Computed values

At the HSE06 hybrid DFT level, hexagonal LiDyGe (space group P-62m, hexagonal) shows an intrinsic carrier concentration at 300 K of 3.2e+19 cm^-3, an intrinsic carrier concentration at 600 K of 5.9e+19 cm^-3 and an intrinsic carrier concentration at 900 K of 1e+20 cm^-3.

At the r2SCAN + SOC level, cubic ordered Cd₀.₈₇₅Zn₀.₁₂₅Te (space group F-43m, cubic) (remark: The undoped crystal's own electrons and holes change the coefficient by 10 μV/K or more up to 10¹⁸ per cm³ at 900 K, and the second set's often at heavier doping and lower temperature too. Those values hang on the gap, and on giving electrons and holes the same relaxation time. r2SCAN usually makes a gap too narrow. HSE06 gives these bands a gap of 1.32 eV) shows an intrinsic carrier concentration at 600 K of 9.5e+14 cm^-3 and an intrinsic carrier concentration at 900 K of 4.4e+16 cm^-3.

At the r2SCAN + SOC level, tetragonal AuInSe₂ (space group I-42m, tetragonal) shows an intrinsic carrier concentration at 900 K of 2.9e+15 cm^-3.

At the HSE06 + SOC level, rhombohedral Bi₃O₃S (space group R-3, rhombohedral) shows an intrinsic carrier concentration at 300 K of 4.6e+20 cm^-3, an intrinsic carrier concentration at 600 K of 6.1e+20 cm^-3 and an intrinsic carrier concentration at 900 K of 7.9e+20 cm^-3.